Computed values

Ta at the (11-24)[1-100] symmetric tilt grain boundary of hcp Ru, substituting on the most open Ru site, one solute atom per 0.65 nm² by r2SCAN (remark: this method missed its lab check) → segregation energy relative to a substitutional site in bulk Ru (negative = favorable segregation) -0.42 eV